Simulation summary

Crystal  Space group  Functional  Density of states within about 0.2 eV of the Fermi level [states/eV per atom]  Mean Fermi velocity [10⁵ m/s]
Pd2P  Fm-3m  vdW-DF3-opt2  0.688  5.648